We ran DFT-r2SCAN on a neutral scandium-on-iridium antisite in rhombohedral Sc2IrCo3 (R-3m) (24-atom host supercell) and found that its average outward breathing displacement of the defect's nearest neighbours is 0.022 Å and its maximum host-atom displacement is 0.088 Å.
We ran DFT-r2SCAN on a neutral tin-on-copper antisite in orthorhombic CuAlSnSe4 (Imma) (28-atom host supercell) and found that its average outward breathing displacement of the defect's nearest neighbours is 0.162 Å and its maximum host-atom displacement is 0.230 Å.
We ran DFT-r2SCAN on a neutral selenium vacancy (next to 2 Cu and 2 Pd) in orthorhombic PdCu2Se4 (Imma) (28-atom host supercell) and found that its average outward breathing displacement of the defect's nearest neighbours is 0.512 Å and its maximum host-atom displacement is 1.766 Å.
We ran DFT-r2SCAN on a neutral aluminum vacancy in cubic MnCoPtAl (F-43m) (32-atom host supercell) and found that its average outward breathing displacement of the defect's nearest neighbours is -0.022 Å and its maximum host-atom displacement is 0.034 Å.
When a neutral calcium vacancy (next to 3 Ca, 12 Ni and 1 Y) in monoclinic Ca3YNi8 (Cm) (36-atom host supercell) is calculated with DFT-r2SCAN, the average outward breathing displacement of the defect's nearest neighbours is -0.048 Å and the maximum host-atom displacement is 0.571 Å.
When a neutral indium-on-gallium antisite (site 1 of 2) in monoclinic In3Ga2P4As (Cm) (30-atom host supercell) is calculated with DFT-r2SCAN, the average outward breathing displacement of the defect's nearest neighbours is 0.144 Å and the maximum host-atom displacement is 0.151 Å.
We ran DFT-r2SCAN on a neutral platinum-on-nickel antisite in tetragonal MgPt2Ni (P4/mmm) (32-atom host supercell) and found that its average outward breathing displacement of the defect's nearest neighbours is 0.034 Å and its maximum host-atom displacement is 0.064 Å.
When a neutral molybdenum-on-selenium antisite (site 2 of 4) in hexagonal TaW2MoSe8 (P-6m2) (36-atom host supercell) is calculated with r2SCAN+rVV10, the average outward breathing displacement of the defect's nearest neighbours is -0.180 Å and the maximum host-atom displacement is 0.180 Å.
We ran DFT-r2SCAN on a neutral Ca-on-Rh antisite in Ca2RhIn3 (R-3m) (24-atom cell) and found that its average outward breathing displacement of the defect's nearest neighbours is 0.137 Å and its maximum host-atom displacement is 0.139 Å.
When a neutral selenium vacancy (site 7 of 7) in trigonal In5Ga3TeSe7 (P3m1) (48-atom host supercell) is calculated with r2SCAN+D3(BJ), the average outward breathing displacement of the defect's nearest neighbours is -0.007 Å and the maximum host-atom displacement is 0.709 Å.
We ran DFT-PBEsol on a neutral antimony-on-bismuth antisite (site 1 of 3) in monoclinic Bi5Sb7 (Cm) (36-atom host supercell) and found that its average outward breathing displacement of the defect's nearest neighbours is -0.047 Å and its maximum host-atom displacement is 0.073 Å.
When a neutral Sc-on-Zr antisite in ScZr4 (C2/m) (30-atom cell) is calculated with DFT-r2SCAN, the average outward breathing displacement of the defect's nearest neighbours is 0.023 Å and the maximum host-atom displacement is 0.043 Å.
We ran DFT-r2SCAN on a neutral indium vacancy in monoclinic Sr3In2As4 (C2/m) (27-atom host supercell) and found that its average outward breathing displacement of the defect's nearest neighbours is 0.150 Å and its maximum host-atom displacement is 0.186 Å.
We ran DFT-PBEsol on a neutral nickel vacancy (site 5 of 5) in tetragonal MnNi14Sn (P4/mmm) (32-atom host supercell) and found that its average outward breathing displacement of the defect's nearest neighbours is -0.022 Å and its maximum host-atom displacement is 0.179 Å.
When a neutral nickel-on-aluminum antisite (6-fold site) in rhombohedral Ni6ZnAl8 (R-3) (60-atom host supercell) is calculated with DFT-r2SCAN, the average outward breathing displacement of the defect's nearest neighbours is 0.008 Å and the maximum host-atom displacement is 0.085 Å.
When a neutral Pb vacancy (next to 6 Se) in Pb4SSe2Te (R3m) (32-atom cell) is calculated with DFT-r2SCAN, the average outward breathing displacement of the defect's nearest neighbours is 0.101 Å and the maximum host-atom displacement is 0.131 Å.
We ran DFT-r2SCAN on a neutral molybdenum vacancy in tetragonal ordered NbW0.5Mo0.5 (P4/mmm) (32-atom host supercell) and found that its average outward breathing displacement of the defect's nearest neighbours is -0.044 Å and its maximum host-atom displacement is 0.044 Å.
When a neutral oxygen vacancy (2-fold site) in monoclinic K2MoO3S (C2/m) (28-atom host supercell) is calculated with DFT-HSE06, the average outward breathing displacement of the defect's nearest neighbours is 0.281 Å and the maximum host-atom displacement is 0.284 Å.
We ran DFT-r2SCAN on a neutral fluorine vacancy (site 4 of 4) in orthorhombic TlCdZrF7 (Cmcm) (40-atom host supercell) (remark: doubtful: a label or description may not fit the structure that was computed) and found that its average outward breathing displacement of the defect's nearest neighbours is -0.563 Å and its maximum host-atom displacement is 2.539 Å.
When a neutral Li vacancy (site 2 of 2) in NaLi2InF6 (R3) (40-atom cell) is calculated with DFT-r2SCAN, the average outward breathing displacement of the defect's nearest neighbours is 0.252 Å and the maximum host-atom displacement is 0.263 Å.
We ran DFT-r2SCAN on a neutral cadmium vacancy (site 4 of 5) in monoclinic ordered CdS0.8Se0.2 (Cm) (30-atom host supercell) and found that its average outward breathing displacement of the defect's nearest neighbours is -0.100 Å and its maximum host-atom displacement is 0.279 Å.
We ran r2SCAN+D3(BJ) on a neutral iodine vacancy in trigonal ruthenium(III) iodide (P-31m) (24-atom host supercell) and found that its average outward breathing displacement of the defect's nearest neighbours is 0.113 Å and its maximum host-atom displacement is 0.148 Å.
We ran DFT-r2SCAN on a neutral magnesium vacancy in tetragonal BaMg2Bi2 (I4/mmm) (45-atom host supercell) and found that its average outward breathing displacement of the defect's nearest neighbours is -0.054 Å and its maximum host-atom displacement is 0.171 Å.
When a neutral manganese vacancy in hexagonal Mg2MnNi3 (P6_3/mmc) (36-atom host supercell) is calculated with DFT-r2SCAN, the average outward breathing displacement of the defect's nearest neighbours is -0.011 Å and the maximum host-atom displacement is 0.052 Å.